Calculated properties

Task: estimate the MACE-MPA-0 (machine-learned potential) result for PbCaZr2O6 [Cmmm].
Answer: lowest optical phonon at the zone centre (negative if imaginary) -112.6 cm⁻¹

Q: What does MEAM (force field) give for SiC7 [P-43m] (+0.8% biaxial strain in the (001) plane)?
A: The lowest optical phonon at the zone centre (negative if imaginary) is 525.1 cm⁻¹.

Q: What does SevenNet-0 (machine-learned potential) give for ordered ZnS₀.₅Se₀.₅ [P3m1, #156] (biaxial ε∥ = +2%, (0001) plane)?
A: The lowest optical phonon at the zone centre (negative if imaginary) is 67.51 cm⁻¹.

Q: What does r2SCAN meta-GGA give for Ga₅PAs₃Sb [R3m, #160]?
A: The lowest optical phonon at the zone centre (negative if imaginary) is 40.99 cm⁻¹.

Q: What does PET-MAD-S 1.6 (machine-learned potential) give for Cs₂TlGaBr₃F₃ [R3m, #160]?
A: The lowest optical phonon at the zone centre (negative if imaginary) is -66.10 cm⁻¹.

Task: estimate the DFT (PBE) result for LaGd₃O₆ [Pm, #6].
Answer: lowest optical phonon at the zone centre (negative if imaginary) 73.47 cm⁻¹

Q: What does DFT (PBE) give for double perovskite Ba₂CaMoO₆ (biaxial ε∥ = -3%, (001) plane)?
A: The lowest optical phonon at the zone centre (negative if imaginary) is -133.2 cm⁻¹, the mean electronic relative permittivity is 4.831, the long-wavelength refractive index (mean over directions) is 2.198 and the birefringence (extraordinary less ordinary index) is -0.012.

Q: What does DFT (PBE) give for Li₃Pb [Fm3̄m, #225] (with the lattice vectors of Li₃Ge)?
A: The lowest optical phonon at the zone centre (negative if imaginary) is 260.9 cm⁻¹.

Q: What does PBE+D3(BJ) give for TeSe [P3₂21, #154] (biaxial ε∥ = -1.6%, (0001) plane)?
A: The lowest optical phonon at the zone centre (negative if imaginary) is 40.52 cm⁻¹.

Q: What does DFT (PBEsol) give for Ga₂Al₂SnO₈ [C2/m, #12]?
A: The lowest optical phonon at the zone centre (negative if imaginary) is 126.8 cm⁻¹, the mean electronic relative permittivity is 3.626 and the long-wavelength refractive index (mean over directions) is 1.904.

Q: What does MACE-MPA-0 (machine-learned potential) give for Hf₆GaPb [Pm3̄, #200]?
A: The lowest optical phonon at the zone centre (negative if imaginary) is 51.55 cm⁻¹.

Q: What does DFT (PBEsol) give for wurtzite CdSe [P6₃mc, #186] (biaxially strained by +1.6% in the (112̄0) plane, cell otherwise fixed)?
A: The lowest optical phonon at the zone centre (negative if imaginary) is 34.52 cm⁻¹.

Task: estimate the DFT-LDA result for a sheet of PbZnSe2 (+4.5% biaxial strain in its plane).
Answer: lowest optical phonon at the zone centre (negative if imaginary) 23.02 cm⁻¹

Task: estimate the MACE-MPA-0 (machine-learned potential) result for ordered Sr₀.₅Ca₀.₅O [Pnma, #62].
Answer: lowest optical phonon at the zone centre (negative if imaginary) 44.48 cm⁻¹

Q: What does MACE-MPA-0 (machine-learned potential) give for Pb2CGe [P-4m2]?
A: The lowest optical phonon at the zone centre (negative if imaginary) is 57.35 cm⁻¹.

Q: What does DFT-LDA give for CuAu-ordered In₀.₅Ga₀.₅Sb (biaxial ε∥ = -0.5%, (001) plane)?
A: The lowest optical phonon at the zone centre (negative if imaginary) is 42.51 cm⁻¹.